Computed values

r²SCAN predicts that tetragonal CaGa2Ni2 (No. 139) has an electric field gradient Vzz at Ca of -1.22 ×10²¹ V/m², a ηQ(Ca) of 0.00, a magnitude of CQ(Ca) of 1.21 MHz, a position of the highest-frequency peak in the calcium NQR spectrum of 0.258 MHz, an electric field gradient Vzz at Ni of -2.12 ×10²¹ V/m² and a ηQ(Ni) of 0.00.

r²SCAN predicts that orthorhombic NiRuY2 (No. 38) has an electric field gradient Vzz at Ni of -1.53 ×10²¹ V/m², a ηQ(Ni) of 0.08, a magnitude of CQ(Ni) of 6.01 MHz, a position of the highest-frequency peak in the nickel NQR spectrum of 3.01 MHz, an electric field gradient Vzz at Ru of -3.62 ×10²¹ V/m² and a ηQ(Ru) of 0.80.

r²SCAN+rVV10 predicts that triclinic Br8H2NpRb (No. 2) has an electric field gradient Vzz at Rb of -3.55 ×10²¹ V/m², a ηQ(Rb) of 0.72, a magnitude of CQ(Rb) of 11.5 MHz, a position of the highest-frequency peak in the rubidium NQR spectrum of 6.20 MHz, an electric field gradient Vzz at H of 1.80 ×10²¹ V/m² and a ηQ(H) of 0.01.

r²SCAN predicts that tetragonal LaMgSc2 (No. 99) has an electric field gradient Vzz at La of -15.3 ×10²¹ V/m², a ηQ(La) of 0.00, a magnitude of CQ(La) of 76.4 MHz, a position of the highest-frequency peak in the lanthanum NQR spectrum of 16.4 MHz, an electric field gradient Vzz at Mg of -0.41 ×10²¹ V/m² and a ηQ(Mg) of 0.00.

r²SCAN predicts that hexagonal AlNiPdZr (No. 186) has an electric field gradient Vzz at Zr of -7.07 ×10²¹ V/m², a ηQ(Zr) of 0.00, a magnitude of CQ(Zr) of 30.1 MHz, a position of the highest-frequency peak in the zirconium NQR spectrum of 9.02 MHz, an electric field gradient Vzz at Ni of -2.29 ×10²¹ V/m² and a ηQ(Ni) of 0.00.

r²SCAN+U+rVV10 gives tetragonal Cl6Cs2CuZn (No. 139) an electric field gradient Vzz at Cs of -0.46 ×10²¹ V/m², a ηQ(Cs) of 0.02, a magnitude of CQ(Cs) of 0.039 MHz, a position of the highest-frequency peak in the cesium NQR spectrum of 0.008 MHz, an electric field gradient Vzz at Cu of -11.8 ×10²¹ V/m² and a ηQ(Cu) of 0.00.

r²SCAN predicts that ScNi6B4 (I-42m) has an electric field gradient Vzz at Sc of 0.85 ×10²¹ V/m², a ηQ(Sc) of 0.00, a magnitude of CQ(Sc) of 4.52 MHz, a position of the highest-frequency peak in the scandium NQR spectrum of 0.970 MHz, an electric field gradient Vzz at B of 0.58 ×10²¹ V/m² and a ηQ(B) of 0.16.

r²SCAN+rVV10 gives Cs2LiLaI6 (P-3m1) an electric field gradient Vzz at Cs of 1.43 ×10²¹ V/m², a ηQ(Cs) of 0.00, a magnitude of CQ(Cs) of 0.119 MHz, a position of the highest-frequency peak in the cesium NQR spectrum of 0.025 MHz, an electric field gradient Vzz at Li of 0.031 ×10²¹ V/m² and a ηQ(Li) of 0.00.